Calculated properties

Crystal	Space group	Case	Method	Remark	Harm. freq. [1/cm]
alpha-quartz silicon dioxide	No. 154	Al–C defect pair (AlSi–CO), charge +1, C1 symmetry, local vibrational mode: the only one, mainly a stretch of O-C	PBEsol at r2SCAN's lattice	its lab check passed, but had no case like this	1450